DFT results

| Crystal | Space group | Method | Result |
|---|---|---|---|
| CuWNi2 | No. 123 | LDA | volume 12 A^3/atom |
| Al2CuAgSe4 | No. 121 | PET-MAD-S 1.6+D3(BJ) (machine-learned potential) | formation enthalpy -0.7 eV atom⁻¹ |